Computed values

compound, symmetry, system, theory, remark, result
HgCdMg2Te4, Cm, -1.5% (001) biaxial strain, DFT-PBEsol, -, volume 34 Å³ per atom
Al3PAs2, Imm2, -, DFT-PBEsol, doubtful, mean electron effective mass 0.31 electron masses